First-principles data

With DFT-PBE, we obtain for a neutral Vac_{Mo} center (site 2 of 2) in monoclinic MoWSi₄ (space group P2, #3) (calculated in a cell of 36 atoms) a mean outward displacement of first-shell atoms from the defect site of -0.077 Å and a maximum host-atom displacement of 0.119 Å.
Calculations on Ru2ZnSi (space group P4/mmm) with WC yield a computed electronic band gap of 0.00 eV.